The (100) surface of U2Co2Sn in P4/mbm (3.6 Å film) was studied in r2SCAN meta-GGA (remark: doubtful), where its magnetization M equals 0.90 Bohr magnetons per atom.

Within HSE06 hybrid DFT, a (010)-oriented orthorhombic Ba1 F4 Mn1 surface in Cmc21 (22.6 Å film) (remark: not the ground state) is found to have a magnetization M of 0.83 Bohr magnetons per atom.

Within r2SCAN meta-GGA, a (10-10) surface slab of Al6 Fe1 Ga2 (about 12 Å thick (on the ordered crystal's own axes), with Zr for the outermost Al) is found to have a magnetization M of 0.14 Bohr magnetons per atom.

Within HISS, a (11-20)-oriented rhombohedral Co1 Fe2 Ni1 surface in R3m (4.9 Å film) is found to have a magnetization M of 2.32 Bohr magnetons per atom.

Within DFT (PBEsol), a (100)-oriented zircon-type EuCrO4 surface (3.6 Å film) is found to have a magnetization M of 1.17 Bohr magnetons per atom.

Within r2SCAN+rVV10, monoclinic Cr1 Cs1 Te2 in C2/m is found to have a magnetization M of 0.75 Bohr magnetons per atom.

a (110)-oriented tetragonal Ag1 Hf3 Mn2 surface in P4/mmm (8.8 Å film) was studied in WC, where its magnetization M equals 0.31 Bohr magnetons per atom.

Within DFT-LDA, a (010) surface slab of Fe1 Li1 O6 Pb2 (about 8 Å thick (on the ordered crystal's own axes), with Zr for the outermost Pb) is found to have a magnetization M of 0.25 Bohr magnetons per atom.

Rh3Ni5 in Cmmm was studied in r2SCAN meta-GGA (remark: doubtful), where its magnetization M equals 0.87 Bohr magnetons per atom.

Within r2SCAN meta-GGA, tetragonal Co2 Ir12 Ni1 in I4/m is found to have a magnetization M of 0.41 Bohr magnetons per atom.

Within rVV10, a two-dimensional structure of monoclinic Hf2 Se10 V2 Zr1 in C2/m (1 layer) is found to have a magnetization M of 0.16 Bohr magnetons per atom.

a (11-20)-oriented trigonal Cl6 Cs1 In1 Mn1 surface in P312 (9.8 Å film) was studied in vdW-DF2, where its magnetization M equals 0.56 Bohr magnetons per atom.